Task: estimate the SevenNet-l3i5 (machine-learned potential) result for orthorhombic beryllium cadmium oxide (BeCdO2) [Pmc2_1].
Answer: energy relative to the Pmn21 phase -25.84 meV per atom

Task: estimate the HISS result for monoclinic zirconium titanium silicide (ZrTiSi2) [P2_1/m] (remark: doubtful: it includes the strain energy of another functional's geometry).
Answer: energy relative to the Pmn21 phase 22.16 meV per atom